{"formula": "Zr8CoNi5Pd3Pb8", "sg": "R3m", "xc": "GGA-PBEsol", "volume [Å³/atom]": 19.7}
{"formula": "Nb4Ge3", "sg": "I222", "xc": "r²SCAN", "density [g/cm³]": 8.19, "energy above competing phases [meV/atom]": 137, "cohesive energy [eV/atom]": 5.71, "states at Fermi level [per eV per atom]": 0.50}